First-principles data

Crystal & Symmetry & System & Method & E_vac − EF [eV] \\
\hline
ScMnGe(10-10) & P-62m, #189 & top layer Ge, then Sc & DFT (r2SCAN) & 4.16 \\
HfTi3C4(110) & Pm-3m, #221 & top layer half a plane of Ti2C2, then HfTiC2 & DFT (r2SCAN) & 4.29 \\
Cu3Sn(010) & Cmcm, #63 & top layer Sn, then Cu, 2 Cu, 2 Cu and Cu & DFT (r2SCAN) & 4.57 \\
BaC8(001) & Fddd, #70 & top layer Ba, then 8 C & DFT (r2SCAN) & 2.71 \\
Y3Ir2(001) & I4/mcm, #140 & top layer half a plane of YIr, then 4 Y & DFT (r2SCAN) & 3.04 \\
La3Pt3Bi4(100) & I-43d, #220 & top layer LaPt, then 2 Bi & r2SCAN+rVV10 & 3.74 \\
V2MnRu & P4/mmm & (102) surface, ending in V2MnRu over V2MnRu & DFT (r2SCAN) & 4.61 \\
BaRh2Ge2(101) & I4/mmm, #139 & top layer half a plane of Ba, then Rh & DFT (r2SCAN) & 2.60 \\